Computed values

compound & theory & remark & E$_{form}$ [eV/atom] \\
\hline
hedyphane (As$_{3}$Ca$_{2}$ClO$_{12}$Pb$_{3}$) & MS0 & doubtful: it includes the strain energy of another functional's geometry & -1.85 \\